Simulation summary

compound  symmetry  case  method  remark  result
CF$_{2}$ on Si(111) terminated by one OH group per surface Si atom  -  adsorbed without dissociation, 0.87/nm²  r2SCAN+rVV10  an idealized termination; at best metastable, as a reacted form is lower in r2SCAN+rVV10  q$_{ads}$ (Bader, net) 0.00 e; shift in the local vacuum level above the surface upon adsorption -0.02 eV
wurtzite aluminum nitride  -  interstitial C, charge state +2  HSE06 (partly with r2SCAN force constants) + T-matrix  not checked against measurements; the defect's scattering is probably a little low; a charged defect's resonance can depend on the cell's size; from a small supercell, whose images affect the defect strongly; rough, as a distortion around the defect is nearly unstable  lowest resonant phonon-scattering frequency, sharp or broad, from the scattering phase shifts 3.1 THz
T-phase (P42/nmc) HfO$_{2}$ (101) film with 6 layers of metal ions and vacuum on both sides  -  indexed on a 3.6 × 3.6 × 5.2 Å cell, with 2 H2O taken up on each face, doped with 2 Gd for Hf and 1 O vacancy per 45 Å² cell, dopants in the second cation layer at the face with the lower vacuum level before doping  r2SCAN+rVV10  this method missed its lab check; the doped film is only metastable with the dopants in the middle  dopant segregation energy relative to the middle of the slab (negative = favorable) 0.002 eV per Gd
monoclinic hafnia  P2$_{1}$/c, #14  pair made of a Sr substitutional on Hf and an O-site vacancy, O site with 3 Hf ligands, mean bond length 2.08 Å, net spin moment 0 μB when the charge is +2 and 1 μB when it is +1, metastable geometry at charge +2  HSE06 hybrid DFT  may be a broken-symmetry spin state; one charge is never the lowest (negative U); such energies were too low in their lab check  vertical PL energy, conduction band electron captured by the defect at q = +2 4.18 eV
clean TiN(100) slab  -  Si atom (bonded to C and 3 Cl, and to N of the surface) of intact adsorbed SiMeCl3, areal coverage of 0.86 per square nanometer  r2SCAN ΔSCF on r2SCAN+rVV10 geometries  not checked against measurements; at best metastable, as a reacted form is lower  core-level Si 2p3/2 binding-energy shift (relative to Si bonded to C and 3 Cl in gaseous SiMeCl3, after adding the adsorbate-free surface's work function) -4.01 eV; initial-state part of the Si 2p3/2 shift (relative to Si bonded to C and 3 Cl in gaseous SiMeCl3, after adding the adsorbate-free surface's work function) -1.06 eV; final-state (screening) part of the Si 2p3/2 shift (relative to Si bonded to C and 3 Cl in gaseous SiMeCl3, after adding the adsorbate-free surface's work function) -2.95 eV
amorphous indium gallium oxide with an atomic In:Ga ratio of 2:1  -  O atom (bonded to 3 In at 2.02 to 2.14 Å), pristine structure from quench run 6  r2SCAN with semicore states  such values missed their lab check; a learned potential made the glass  oxygen-17 quadrupolar coupling C_Q 5.82 MHz
HfZrO4  Pc  C on O's site next to Sc on Hf's site, polar orthorhombic phase, Hf and Zr in alternate (001) planes, charge 0, spin 1/2, on the O site with 2 Hf and 1 Zr at a mean 2.11 Å, about C1 symmetry, nucleus: Zr with 6 O at 2.04 to 2.34 Å and 1 C at 2.36 Å, 2.36 Å from the atom with the most spin  r2SCAN on HSE06 geometries  this charge is never the stable one; the isotropic part is numerically unsure by about 3 MHz; the isotropic part lacks core polarization; in a test radical the isotropic part was over 25% off the all-electron value  isotropic ⁹¹Zr HFCC -72.3 MHz
hexagonal boron nitride  -  pair made of a Si substitutional on B and a B-site vacancy, at the measured lattice, charge -1, spin 1/2, about C1 symmetry, nucleus: B with 3 N at 1.39 to 1.47 Å, 3.89 Å from the atom with the most spin  r2SCAN on HSE06 geometries  in a test radical the isotropic part was over 25% off the all-electron value  a$_{iso}$(¹¹B) 11.2 MHz; ¹¹B anisotropic hyperfine constant b (A∥ = a + 2b) 3.93 MHz
V adatom on Rh(100)  -  -  GGA-PBEsol  the same calculation in r2SCAN+rVV10 missed its lab check on barriers  E$_{a}$ for hopping along the fast-diffusion direction 0.897 eV; activation energy for adatom exchange with a surface atom 0.976 eV
In$_{2}$O$_{3}$ (amorphous)  -  O atom (neighbours In at 2.06 Å (which has 4 O), In at 2.09 Å (5 O), In at 2.10 Å (6 O); 2.94 Å from the defect) at an O vacancy with one H 2.6 Å away (charge -1; as H on metal; the missing O was bonded to 4 In; the metals nearest to the vacant site are In at 1.8 Å, In at 2.1 Å, In at 2.3 Å, In at 3.0 Å and In at 3.9 Å)  r2SCAN meta-GGA  not checked against measurements; a learned potential made the glass; it may ionize in a larger cell; metals trap two of the electrons, and in HSE06 such forms are almost never as stable as charge +1; without the cell's charged background, about 0.2 eV higher per unit of positive charge; with the core hole its sign may differ  initial-state oxygen 1s core-electron binding energy minus its mean value in the film without defects -0.05 eV; initial-state ΔBE(O 1s) vs. the same atom without the defect 0.44 eV
amorphous Ga-Zn oxide (Ga:Zn = 1:1)  -  Zn atom (bonded to 3 O; to 4 O without the defect; 2.19 Å from the defect) at an O vacancy (charge +2; the missing O was bonded to 1 Ga and 3 Zn; nearest metals Ga at 2.1 Å, Zn at 2.2 Å, Zn at 2.3 Å, Zn at 2.4 Å and Zn at 3.7 Å)  LAK on r2SCAN geometries  such values missed their lab check; a learned potential made the glass  ⁶⁷Zn C_Q 56.9 MHz
OsAl  Pm-3m  Cu migration by the vacancy mechanism, on Os's site, paired with a vacancy of Os  PBEsol on r2SCAN geometries  not checked against measurements  solute–vacancy binding enthalpy at 0 K (positive when the pair is bound) 0.24 eV
molecular O$_{2}$ at an interstitial site in a-Ga-Zn-O (Ga:Zn atomic ratio 5:1)  -  -  HSE06 hybrid DFT  a learned potential made the glass; not checked against measurements; it may sooner change its charge at most sites; a lower hop is often missed; one hop doesn't show how mobile it is  standard deviation of the lowest single-hop O$_{2}$ migration barrier over void-adjacent sites in charge state 0 0.97 eV
wurtzite gallium nitride  -  pair made of a Ge substitutional on Ga and a native N interstitial, most stable geometry for each charge state  DD-r2SCAN  the pair may not be bound; not checked against measurements  (2+/1+) thermodynamic transition level above the valence band edge 1.39 eV; pressure derivative of the (+2/+1) level position above the valence-band maximum -10 meV/GPa; rate of change with pressure of E$_{C}$ − E$_{T}$ for the (+2/+1) level 48 meV/GPa
unmodified RuO$_{2}$ (110) surface  -  ordered monolayer of the amine C4H11N (R-NH2 → RNH2*, R = butyl), coverage 3.4 molecules nm⁻², 2 per surface cell  BEEF-vdW on rev-vdW-DF2 geometries  this kind of calculation missed its lab check; r2SCAN+rVV10's magnetism here may be an artefact; such changes were mostly too negative; without spin, though the layer may be magnetic  ΔWF upon coating -1.94 eV
Na adatom on Ti(0001)  -  -  RPBE  the same calculation in r2SCAN+rVV10 missed its lab check on barriers; a barrier under about 0.01 eV isn't resolved  E$_{a}$ for hopping along the fast-diffusion direction 0.009 eV
ZnO(10$\bar{1}$0) (wurtzite, clean surface)  -  Zn atom (in C2H5Zn; bonded to C, and to O of the surface) of the adsorbed product of the step ZnEt2 → ZnEt* + Et*, areal coverage of 0.75 per square nanometer  PBEsol ΔSCF on r2SCAN+rVV10 geometries  its lab check passed, but had no case like this; its calibration, in a metal, may not carry over; the product may have lower forms  BE(Zn 2p3/2) relative to E$_{vac}$ of the surface prior to adsorption (single-line experimental calibration) 1027.48 eV
rhombohedral perovskite LAO  -  Rh substitutional on Al  r2SCAN meta-GGA  this charge state isn't settled  Bader charge on Rh for defect charge state q = +4 1.85 e; Bader charge on Rh for defect charge state q = +3 1.88 e; Bader charge on Rh for defect charge state q = +2 1.82 e; Bader charge on Rh for defect charge state q = +1 1.63 e; Bader charge on Rh for defect charge state q = 0 1.37 e; Bader charge on Rh for defect charge state q = -1 1.05 e
Ruddlesden-Popper Sr4Ti3O10 with 1 Ba for Sr in 2 formula units  -  stress-free, space group Amm2, the ideal Ruddlesden-Popper cell's axes a ≤ b  DFT-LDA  not checked against measurements  unit cell parameter a 3.867 Å; b 3.867 Å; c lattice parameter 27.812 Å; formula-unit volume 207.94 Å^3; average M–X–M angle between connected octahedra 178.7 deg
adlayer of NH$_{3}$ on the Al-terminated (10$\bar{1}$1) surface of Ni$_{2}$Al$_{3}$  -  surface cell area 1.21 nm²  harmonic free energies on r2SCAN+rVV10//rev-vdW-DF2  not checked against measurements; rough, and ignores reactions  θ$_{eq}$(200 °C, 10 Pa NH$_{3}$) 0.8 per nm²; θ$_{eq}$(300 °C, 10 Pa NH$_{3}$) 0.0 per nm²; θ$_{eq}$(400 °C, 10 Pa NH$_{3}$) 0.0 per nm²
gaseous GeH2MeCl  -  name: chloro(methyl)germane  binary-encounter-Bethe (BEB) theory on G0W0 levels//ωB97X-D3(BJ)  not checked against measurements  peak position of the electron-impact ionization cross section 66 eV
the reaction CH3CHCH2* → CH3CCH2* + H* on Al-terminated NiAl(100)  -  -  r2SCAN+rVV10//rev-vdW-DF2  not checked against measurements  reaction energy relative to isolated adsorbed species, without coadsorbate interactions 0.08 eV
hydrogen interstitial (H_i) in a-In-Sn-Zn-O with In:Sn:Zn = 3:1:2  -  average over sites  HISS + transition-state theory with r2SCAN prefactors  a learned potential made the glass; not checked against measurements  log₁₀ Γ (Γ in s⁻¹), minimum-barrier O-to-O proton hop, charge +1, T = 100 °C 5.0; log₁₀ Γ (Γ in s⁻¹), minimum-barrier O-to-O proton hop, charge +1, T = 250 °C 7.3; log₁₀ Γ (Γ in s⁻¹), minimum-barrier O-to-O proton hop, charge +1, T = 400 °C 8.5
reaction H$_{2}$O* + Cl* → HCl* + OH* on Ir(111) precovered with 7.8 Cl per nm²  -  surface cell area 1.03 nm²  rev-vdW-DF2  this method missed its lab check on clean surfaces' barriers; the barrier may be too high, as the path starts above the reactants' lowest state; the search may have missed a lower arrangement of the layer; it binds differently on the clean surface  coverage-induced shift of the transition-state energy from its clean-surface value, both relative to the gas phase 0.37 eV